Computed values

| formula | space group | system | functional | density of electronic states g(E) within roughly 0.4 eV on either side of the Fermi level [states/eV per atom] |
|---|---|---|---|---|
| Mg₂Sc₂Pd₃Pt₉ | Cm, no. 8 | ordering with Cm symmetry, 42% of pairs unlike | r²SCAN+SOC | 0.743 |